Computed values

Formula, Space group, Theory, Directional harmonic mean hole mass ⟨1/mh*⟩⁻¹ [m_e]
PbSi7C8, R3m, r2SCAN, 0.631